Calculations on the product complex of the gas-phase ligand exchange Al(CH3CH(CH3)O)(CH3)2 + Si2H6 → AlH(CH3)2 + CH3CH(CH3)OSiH2SiH3 (singlet spin state) with PBE0-D3(BJ)//ωB97X-D3(BJ) (remark: not checked against measurements) yield a H_rel (298 K, separated reactants as zero) of -32.6 kJ mol⁻¹. With PBE0-D3(BJ)//ωB97X-D3(BJ), we obtain for the reactant complex of the gas-phase oxidative addition Ir(EtCp) + H2O → IrH(EtCp)(OH) (triplet state) (remark: not checked against measurements; strong spin-orbit coupling is left out) a H_rel (298 K, separated reactants as zero) of -85.5 kJ mol⁻¹. Calculations on the reactant complex of the gas-phase ligand exchange Ru(EtCp)(dmpd) + Al(CH3)3 → Ru(EtCp)(CH3) + Al(dmpd)(CH3)2 (singlet; dmpd: 2,4-dimethylpentadienyl) with r2SCAN-D4//ωB97X-D3(BJ) (remark: not checked against measurements) yield a H_rel (298 K, separated reactants as zero) of -44.6 kJ mol⁻¹. With ωB97M-V//ωB97X-D3(BJ), we obtain for the reactant complex of the gas-phase ligand exchange ScCp3 + Al(CH3)3 → Sc(CH3)Cp2 + Al(CH3)2Cp (singlet spin state) (remark: not checked against measurements) a H_rel (298 K, separated reactants as zero) of -41.6 kJ mol⁻¹.